Simulation summary

ZrO2 on Al2O3 (both amorphous), O atom (bonded to 3 Zr at 2.07 to 2.23 Å; 3.2 Å from the defect's centre; 5.9 Å into the amorphous ZrO2 from the other interface) at an O vacancy (charge 0; 5.7 Å into the amorphous ZrO2 from the interface) in a stack / HSE06 (remark: one small model of the interface; includes a wider rearrangement of the stack) / q_O (IAO, ground state) -0.84 e
a-GaZnO (Ga:Zn = 2:1), Ga atom (bonded to 4 O; 2.70 Å from the defect) at interstitial H (charge -1; as H on metal; nearest metals Ga at 1.6 Å, Ga at 2.7 Å, Zn at 2.8 Å, Zn at 3.0 Å and Ga at 3.0 Å) / r2SCAN (remark: such values missed their lab check; a learned potential made the glass; usually not the lowest form at this charge; includes a lasting rearrangement of the glass) / ⁷¹Ga NMR quadrupolar coupling parameter C_Q 30.5 MHz / η (EFG) 0.88
PtO(CH2CHCH2)(ads) → Pt(CH2CHCH2)(ads) + O(ads) on the Pt(111) surface / harmonic transition-state theory on RPBE//rev-vdW-DF2 / log10(k1/s⁻¹), forward step, T = 200 °C 12.4 / log10(k1/s⁻¹), forward step, T = 300 °C 12.5 / log10(k1/s⁻¹), forward step, T = 400 °C 12.5 / base-10 logarithm of the per-site reverse rate constant in s⁻¹ at 300 °C and unit coverages 8.4
ZB indium phosphide, pair made of a Si atom occupying an In lattice site and a Be atom occupying an In lattice site, charge 0, Cs symmetry, local vibrational mode: the 3rd highest of 12 found about its light atoms / r2SCAN (remark: further local modes may be missing; the cell may be too small) / isotopic shift Δν in the harmonic approximation (³⁰Si relative to ²⁸Si at the Si atom of the defect) -8.1 cm^-1
the reaction Cu(hfac)(cod)* → Cu(cyclo[CH2CH2CHCHCH2CHCHCH])(hfac)* + H* on Al-terminated θ-CuAl2(001) precovered with 1.6 CH3CH(CH2)CH3 per nm², 1.83 nm² cell, cod: 1,5-cyclooctadiene, hfac: hexafluoroacetylacetonate / optB88-vdW//rev-vdW-DF2 (remark: the same calculation in rev-vdW-DF2 missed its lab check on clean surfaces' barriers; the layer has a lower arrangement that the search missed; the clean surface's value is doubtful; it binds differently on the clean surface) / transition-state destabilization relative to the clean surface, both energies referenced to the gas (positive = less stable) -0.21 eV
wurtzite gallium nitride (space group No. 186), pair made of a Ga vacancy and a Be atom occupying a Ga lattice site, global-minimum configuration found for each charge state / HSE06 (remark: the spin is unsure; not checked against measurements) / (-1/-2) charge transition level above the VBM at -1.5% hydrostatic volume change 1.750 eV / (-1/-2) charge transition level above the VBM at +1.5% hydrostatic volume change 1.737 eV / CTL (-1/-2) referenced to the valence band edge, -2% in-plane biaxial strain on (001) 1.662 eV / CTL (-1/-2) referenced to the valence band edge, +2% in-plane biaxial strain on (001) 1.663 eV / ε(-1/-2) − E_VBM for the lowest-energy orientation under [100] uniaxial stress at -1% strain 1.697 eV / ε(-1/-2) − E_VBM for the lowest-energy orientation under [100] uniaxial stress at +1% strain 1.717 eV
decomposition of Rh(CH2CHCH2)(CO)2* to Rh(CO)2* + CH2CHCH2* on CH2CHCH2-covered Al/Rh-terminated RhAl(110) at 2.0 CH2CHCH2/nm², 1.01 nm² of surface per periodic cell / r2SCAN+rVV10//rev-vdW-DF2 (remark: the same calculation in rev-vdW-DF2 missed its lab check on clean surfaces' barriers; the saddle has no imaginary mode on a rigid slab; the saddle is mainly another motion than the bond's breaking) / activation barrier relative to the adsorbed reactant 0.65 eV / transition-state energy relative to the gas-phase reactant -2.59 eV / transition-state destabilization relative to the clean surface, both energies referenced to the gas (positive = less stable) 0.23 eV
intermediate of the aqueous H3PO4 reaction breaking the Si-N linkage in the SiN_x cluster model Si(OH)3-NH2, 6 further explicit waters, etchant at 1 mol/L, associative path; at this point: adduct / ωB97M-V/SMD//B3LYP-D4 / Si–N(leaving group) Wiberg bond index 0.42 / IAO-derived charge of the silicon center 1.85 e / q_IAO(leaving N) -0.77 e
beta-silicon nitride, pair made of an interstitial H atom and a Ge atom occupying a Si lattice site, N↑ − N↓ equivalent to 1 μB at q = -2 and 0 μB at q = -3, higher-lying local minimum at q = -3 / r2SCAN (remark: it has rearranged away from the named sites; one charge is never the lowest (negative U); the pair isn't bound at some charges; one charge would lose its carrier to a band) / ΔQ (-2/-3) 2.07 amu^½ Å / maximum ionic displacement between the -2 and -3 charge states 0.19 Å
c-silicon, pair made of an interstitial Co atom and Ga at a substitutional site, charge 0, spin 1, about C3v symmetry, nucleus: Co with 1 Ga at 2.43 Å and 9 Si at 2.45 to 2.76 Å, part of the defect and with the most spin / PBEsol on HSE06 geometries (remark: not checked against measurements) / CQ(⁵⁹Co) 19.0 MHz
NiAl(110) / SiO2(0001) α-quartz (O-terminated) coincidence interface containing interstitial C, interfacial solute density of one atom per 1.74 nm², 15:8 surface cells in coincidence at 30°, SiO2 side strained by 2.9% and 0.8% / r2SCAN (remark: this method missed its lab check; an idealized interface, with no sites tried inside the SiO2; the partner has distorted; the fracture surfaces are metastable; the conductor would break within itself first; the bare oxygen-rich face may have a lower form) / effect of solute on work of separation, per solute atom, Rice-Wang (positive = cohesion-enhancing, negative = embrittling), NiAl-side fracture surface carrying the solute -0.36 eV
hydroxylated monoclinic HfO2(-111) surface (2.3 terminal OH/nm², 2.3 bridging OH/nm²), surface O atom (bonded to 3 Hf, and to Ge of the adsorbate; 1.0 Å below the adsorbate-free surface's top heavy atom) beside intact adsorbed GeCl4, areal coverage of 0.76 per square nanometer / r2SCAN+rVV10 (remark: at best metastable, as a reacted form is lower) / O-Hf bond length (min) 2.27 Å / longest O–Hf bond length 2.50 Å / r(O_surf–Ge_ads) 1.96 Å
a-GaZnO (Ga:Zn = 5:1), O atom (bonded to 2 Ga and 1 Zn; 3.30 Å from the defect) at an O vacancy holding two H (charge 0; as two H on metals; the missing O was bonded to 3 Ga; nearest metals Ga at 1.7 Å, Ga at 1.9 Å, Ga at 2.1 Å, Zn at 2.9 Å and Ga at 3.0 Å) / HSE06 on r2SCAN geometries (remark: such values missed their lab check; a learned potential made the glass) / electric quadrupole coupling constant C_Q of the O-17 nucleus 4.86 MHz
SiO2 (amorphous, surface OH: 4.1 nm⁻²), band of the symmetric Si-C stretch of CH3 bonded to Si (mixed with the motion of the slab's own bonds; one mode per cell) at the reacting site after the step O-H* + SiMe3(OEt) → O-SiMe2(OEt)* + CH4, cell covering 1.5 square nanometres / r2SCAN+rVV10 (remark: one small patch, and a learned potential made the glass; the product may have lower forms) / mean internuclear distance r of the bonds taking part in the stretch 1.845 Å / bond-parallel Cartesian force constant k∥ between the two bonded atoms 16.3 eV/Å²
rocksalt magnesium oxide, pair made of a Mg vacancy and a Ti atom occupying a Mg lattice site, charge -1, spin 1/2, about Cs symmetry, nucleus: O with 6 Mg at 2.08 to 2.14 Å, 4.69 Å from the atom with the most spin, mean of 2 alike / PBEsol on HSE06 geometries / ¹⁷O hyperfine coupling (Axx + Ayy + Azz)/3 -0.75 MHz / anisotropic ¹⁷O hyperfine coupling constant b (A∥ = a + 2b) -0.18 MHz / oxygen-17 quadrupole coupling constant (QCC) 0.28 MHz / local spin population from Voronoi analysis 0.001 electrons
the reaction Mo(N(CH3)2)4* → Mo(N(CH3)2)3* + N(CH3)2* on Si-terminated tetragonal MoSi2(112) precovered with 4.8 H per nm², 1.65 nm² cell / harmonic transition-state theory on optB88-vdW//rev-vdW-DF2 (remark: the same calculation in rev-vdW-DF2 missed its lab check on clean surfaces' barriers; the saddle has no imaginary mode on a rigid slab; the surface itself rearranges; may be too fast, as any rise to the separated fragments isn't counted) / log10(k1/s⁻¹), forward step, T = 200 °C 9.5 / log10(k1/s⁻¹), forward step, T = 300 °C 10.2 / log10(k1/s⁻¹), forward step, T = 400 °C 10.7
rupture of the Si–O linkage of Si(CH2Cl)(CH3)2–OSiH3 by aqueous H3PO4, as a cluster model of a silylated oxide or low-k film, microsolvated by 3 additional H2O, c(etchant) = 1 mol/L, direct path without an adduct / B3LYP-D4/C-PCM (remark: this method missed its lab check) / Gibbs free energy increase at 25 °C between the two points that define the ωB97M-V barrier 112.7 kJ mol⁻¹
rhombohedral bismuth telluride, interstitial Li atom / HSE06 + a hydrogenic model with r2SCAN's band mass (remark: a lower state may be missing; spin-orbit coupling matters here, and is left out; this method missed its lab check) / (+1/0) defect level above the top of the valence band 0.86 eV / (+1/0) defect level below the bottom of the conduction band 0.00 eV
InGaZnO4 (amorphous, surface OH: 6.9 nm⁻²), band of the Si-O stretch of O bonded to Ga and Si (mixed with the Ga-O stretch of O bonded to Ga and Si; 2 modes per cell) at the reacting site after the step O-H* + O-SiMe2(NMe2)* → (O)2SiMe2* + HNMe2 (earlier: SiMe2(NMe2)2 binds at O-H and loses NMe2 as HNMe2), cell covering 1.2 square nanometres / PBEsol (remark: not checked against measurements; one small patch, and a learned potential made the glass; the product may have lower forms) / IR intensity per cell from the dynamic dipole normal to the surface 140 km/mol
epi-Si0.75Ge0.25 on (001) Si with no strain relaxation, Si atom (bonded to 3 Si at 2.36 to 2.50 Å; 2.0 Å from the defect's centre; 7.8 Å into the Si from the other interface) at a Si vacancy (charge 0; 7.5 Å into the Si from the interface) in a stack / PBEsol ΔSCF on HSE06 geometries (remark: atoms' shifts narrowly missed their lab check; one small model of the interface; the frozen core made Si's shifts 12% too large in test molecules; includes this model's interface dipole) / Si 2p CLS vs. the mean BE in the defect-free Si0.75Ge0.25 interior -0.07 eV / initial-state term of the Si 2p XPS chemical shift, measured from the mean peak position within the Si0.75Ge0.25 layer of the defect-free model 0.38 eV / final-state contribution to the Si 2p binding-energy shift relative to the mean line inside defect-free Si0.75Ge0.25 -0.45 eV
gas-phase reaction SiCl2(CH3)2 + HCl → SiCl3CH3 + CH4 / ωB97X-D3(BJ) / new Si–Cl bond length in the first product 2.04 Å / Mayer's bond order for the new silicon-chlorine bond in the first-listed product 1.21 / q_Si (Hirshfeld, product 1) 0.36 e / new H–C bond length in the second product 1.10 Å / BO_Mayer(H–C) of the new bond in product 2 1.00
amorphous In-Ga oxide (In:Ga = 3:1), In atom (bonded to 5 O; 3.70 Å from the defect) at an O vacancy (charge +2; the missing O was bonded to 4 In; nearest metals In at 2.1 Å, In at 2.2 Å, In at 2.4 Å, In at 2.6 Å and In at 3.5 Å) / r2SCAN (remark: such values missed their lab check, which had only other elements; a learned potential made the glass; the structure isn't a minimum in HSE06) / ¹¹⁵In C_Q 285 MHz / η (EFG) 0.56
a-InZnO (In:Zn = 2:1), O atom (bonded to 4 In; 3.54 Å from the defect) at an O vacancy (charge 0; the missing O was bonded to 4 In; nearest metals In at 1.7 Å, In at 2.4 Å, In at 2.5 Å, In at 2.8 Å and Zn at 3.7 Å) / r2SCAN (remark: such values missed their lab check; a learned potential made the glass; includes a lasting rearrangement of the glass) / electric quadrupole coupling constant C_Q of the O-17 nucleus -2.52 MHz / η (EFG) 0.88
reaction MoH2(EtCp)2* → MoH2(cyclo[C(CHCH3)CHCHCHCH])(EtCp)* + H* on Mo(110) precovered with 9.1 O per nm², 1.75 nm² of surface per periodic cell / r2SCAN+rVV10//rev-vdW-DF2 (remark: the same calculation in rev-vdW-DF2 missed its lab check on clean surfaces' barriers) / transition-state energy relative to the gas-phase reactant -3.60 eV / transition-state destabilization relative to the clean surface, both energies referenced to the gas (positive = less stable) 1.32 eV